Simulation summary

LaBi2TaO7 (Imma, No. 74) was studied in r²SCAN, where its 5d orbital population per La atom (occupied states) equals 1.1, its VBM-referenced center of mass of the occupied La 5d partial DOS equals -3.65 eV, its 4f orbital population per La atom (occupied states) equals 0.2, its VBM-referenced center of mass of the occupied La 4f partial DOS equals -2.43 eV, its 6s orbital population per Bi atom (occupied states) equals 1.8 and its VBM-referenced center of mass of the occupied Bi 6s partial DOS equals -8.75 eV. Within r²SCAN, RbCaCdF6 (Imma, No. 74) is found to have a 4p orbital population per Rb atom (occupied states) of 6.0, a VBM-referenced center of mass of the occupied Rb 4p partial DOS of -6.86 eV, a 4d orbital population per Cd atom (occupied states) of 9.7, a VBM-referenced center of mass of the occupied Cd 4d partial DOS of -5.69 eV, a 2p orbital population per F atom (occupied states) of 5.7 and a VBM-referenced center of mass of the occupied F 2p partial DOS of -1.49 eV. Within r2SCAN+rVV10, Ba2InAsS5 (Cmc21) is found to have a 5p orbital population per Ba atom (occupied states) of 6.0, a VBM-referenced center of mass of the occupied Ba 5p partial DOS of -12.06 eV, a 4s orbital population per As atom (occupied states) of 1.9, a VBM-referenced center of mass of the occupied As 4s partial DOS of -9.74 eV, a 4p orbital population per As atom (occupied states) of 2.6 and a 5s orbital population per In atom (occupied states) of 0.9. Within r²SCAN, MnAu4 (I4/m, No. 87) is found to have a 3d orbital population per Mn atom (occupied states) of 5.5, an occupied Mn 3d band centre relative to E_F of -3.43 eV, a 5d orbital population per Au atom (occupied states) of 9.7 and an occupied Au 5d band centre relative to E_F of -4.59 eV. CaFe2Al9 (P6/mmm, No. 191) was studied in r²SCAN, where its 3d orbital population per Fe atom (occupied states) equals 7.2, its occupied Fe 3d band centre relative to E_F equals -2.04 eV, its 3p orbital population per Al atom (occupied states) equals 2.2 and its occupied Al 3p band centre relative to E_F equals -3.56 eV. Within r²SCAN, Nb5Si2As (I4/mcm) is found to have a 4d orbital population per Nb atom (occupied states) of 4.4, an occupied Nb 4d band centre relative to E_F of -2.80 eV, a 3p orbital population per Si atom (occupied states) of 2.8, an occupied Si 3p band centre relative to E_F of -4.23 eV, a 4s orbital population per As atom (occupied states) of 1.4 and an occupied As 4s band centre relative to E_F of -12.67 eV. Within r²SCAN, Ti4ON (I41md) is found to have a 3d orbital population per Ti atom (occupied states) of 2.8, an occupied Ti 3d band centre relative to E_F of -2.06 eV, a 2p orbital population per O atom (occupied states) of 4.9, an occupied O 2p band centre relative to E_F of -7.85 eV, a 2p orbital population per N atom (occupied states) of 4.1 and an occupied N 2p band centre relative to E_F of -5.57 eV. Y2CoNiC (P4/mmm) was studied in r²SCAN, where its 2p orbital population per C atom (occupied states) equals 3.4 and its occupied C 2p band centre relative to E_F equals -3.47 eV. UTa2OS6Cl6 (P-1, No. 2) was studied in r2SCAN+rVV10, where its 2p orbital population per O atom (occupied states) equals 4.7, its VBM-referenced center of mass of the occupied O 2p partial DOS equals -5.25 eV, its 3p orbital population per S atom (occupied states) equals 4.0, its VBM-referenced center of mass of the occupied S 3p partial DOS equals -3.38 eV, its 3p orbital population per Cl atom (occupied states) equals 5.3 and its VBM-referenced center of mass of the occupied Cl 3p partial DOS equals -3.18 eV. La8In (C2/m) was studied in r²SCAN, where its 5d orbital population per La atom (occupied states) equals 2.3, its occupied La 5d band centre relative to E_F equals -0.91 eV, its 4f orbital population per La atom (occupied states) equals 0.1, its occupied La 4f band centre relative to E_F equals -0.59 eV, its 5s orbital population per In atom (occupied states) equals 1.2 and its occupied In 5s band centre relative to E_F equals -5.23 eV. Within r2SCAN+rVV10, HgTcO4Cl (C2/m, No. 12) is found to have a 5d orbital population per Hg atom (occupied states) of 9.8, a VBM-referenced center of mass of the occupied Hg 5d partial DOS of -4.79 eV, a 4d orbital population per Tc atom (occupied states) of 4.2, a VBM-referenced center of mass of the occupied Tc 4d partial DOS of -4.66 eV, a 2p orbital population per O atom (occupied states) of 4.7 and a VBM-referenced center of mass of the occupied O 2p partial DOS of -2.42 eV. Y6Mg23Ru (Fm-3m) was studied in r²SCAN, where its 4d orbital population per Y atom (occupied states) equals 2.4, its occupied Y 4d band centre relative to E_F equals -1.41 eV, its 4d orbital population per Ru atom (occupied states) equals 7.5 and its occupied Ru 4d band centre relative to E_F equals -2.19 eV. ZnGeF6 (P-31c, No. 163) was studied in r²SCAN, where its 2p orbital population per F atom (occupied states) equals 5.6 and its VBM-referenced center of mass of the occupied F 2p partial DOS equals -2.05 eV. MgTi2Ir2CuAl2 (P-4m2, No. 115) was studied in r²SCAN, where its 3d orbital population per Ti atom (occupied states) equals 3.0, its occupied Ti 3d band centre relative to E_F equals -2.08 eV, its 5d orbital population per Ir atom (occupied states) equals 8.1, its occupied Ir 5d band centre relative to E_F equals -3.21 eV, its 3d orbital population per Cu atom (occupied states) equals 9.7 and its occupied Cu 3d band centre relative to E_F equals -3.35 eV. Within r²SCAN, Fe4Ir2AlSi (P-4m2) is found to have a 3d orbital population per Fe atom (occupied states) of 6.8, an occupied Fe 3d band centre relative to E_F of -2.68 eV, a 5d orbital population per Ir atom (occupied states) of 8.2, an occupied Ir 5d band centre relative to E_F of -3.77 eV, a 3p orbital population per Al atom (occupied states) of 2.6 and an occupied Al 3p band centre relative to E_F of -4.28 eV. AgCrTeO6 (Cc) was studied in r²SCAN, where its 4d orbital population per Ag atom (occupied states) equals 9.4, its VBM-referenced center of mass of the occupied Ag 4d partial DOS equals -2.68 eV, its 3d orbital population per Cr atom (occupied states) equals 3.9, its VBM-referenced center of mass of the occupied Cr 3d partial DOS equals -2.94 eV, its 5s orbital population per Te atom (occupied states) equals 0.7 and its VBM-referenced center of mass of the occupied Te 5s partial DOS equals -10.03 eV.